Simulation summary

[PBEsol+D3(BJ)] Ga2In2S2SeTe (P3m1) (remark: doubtful: it includes the strain energy of another functional's geometry): configurational energy (P31m ordering taken as zero) = 3.467 meV/atom